Simulation summary

orthorhombic URuB₄(0 1 0) [Cmmm, no. 65] (14.0 Å thick film) was studied in PBEsol+SOC, where its N(E) within ~0.2 eV of EF equals 1.038 states/eV per atom. Within hybrid DFT (HSE06), a thin (110)-oriented layer of FeCoZn (thickness: approx. 10 Å) is found to have a N(E) within ~0.2 eV of EF of 0.214 states/eV per atom, a spin polarization P close to the Fermi level of 13.92 % and a largest atomic spin magnetic moment of 3.208 μ_B. Within DFT-PBEsol, cubic IrRhZnAl(1 1 0) [F-43m, no. 216] (8.4 Å thick film) (remark: doubtful) is found to have a N(E) within ~0.2 eV of EF of 0.547 states/eV per atom. Within DFT (LDA), the (100) surface of Sc5GaTe4 [I4/m] (9.1 Å film) is found to have a N(E) within ~0.2 eV of EF of 0.719 states/eV per atom. The (110) surface of YScAuAg [F-43m] (7.4 Å film) was studied in hybrid DFT (HSE06), where its N(E) within ~0.2 eV of EF equals 0.698 states/eV per atom. Within rMS-RPBEl, rhombohedral Pt₂NiSi₄(11-20) [R-3m, no. 166] (9.4 Å thick film) is found to have a N(E) within ~0.2 eV of EF of 0.420 states/eV per atom. rhombohedral SrRhZnIn(11-20) [R3m, no. 160] (4.4 Å thick film) was studied in DFT-PBEsol, where its N(E) within ~0.2 eV of EF equals 0.664 states/eV per atom. Within DFT-PBEsol, tetragonal Sc₂Ti₂Ge₂N(1 0 0) [I4/mmm, no. 139] (6.0 Å thick film) is found to have a N(E) within ~0.2 eV of EF of 1.020 states/eV per atom. Within DFT-PBEsol, tetragonal ordered InAs₀.₅Sb₀.₅(1 0 0) [P4/nmm, no. 129] (8.5 Å thick film) (remark: doubtful) is found to have a N(E) within ~0.2 eV of EF of 0.379 states/eV per atom. rhombohedral RbPdF₆(11-20) [R-3m, no. 166] (11.6 Å thick film) was studied in DFT (r2SCAN), where its N(E) within ~0.2 eV of EF equals 1.472 states/eV per atom. Within DFT (LDA), tetragonal MoIr [P4/mmm, no. 123] is found to have a N(E) within ~0.2 eV of EF of 0.543 states/eV per atom and a ⟨vF⟩ of 7.066 10⁵ m/s. monoclinic Y₂Ni₂Cu₃(1 0 0) [C2/m, no. 12] (8.8 Å thick film) was studied in r2SCAN+rVV10, where its N(E) within ~0.2 eV of EF equals 0.548 states/eV per atom. The (100) surface of CaAu2In2 [I4/mmm] (8.6 Å film) was studied in hybrid DFT (HSE06), where its N(E) within ~0.2 eV of EF equals 0.499 states/eV per atom. orthorhombic VNiSi(1 0 0) [Pnma, no. 62] (8.9 Å thick film) was studied in DFT (r2SCAN) (remark: doubtful: the cells may be in different spin or electronic states, so their differences needn't come from the stated change), where its N(E) within ~0.2 eV of EF equals 0.661 states/eV per atom. Within DFT (r2SCAN), a thin (110)-oriented layer of MoRu₃Si₂ (~8 Å thick, indexed on the ordered crystal's axes, outermost Ru replaced by Pt) is found to have a N(E) within ~0.2 eV of EF of 0.493 states/eV per atom. The (11-20) surface of Cr4AuGeC2 [P-6m2] (4.3 Å film) was studied in DFT-PBEsol, where its N(E) within ~0.2 eV of EF equals 0.895 states/eV per atom, its spin polarization P close to the Fermi level equals -1.36 % and its largest atomic spin magnetic moment equals 0.850 μ_B.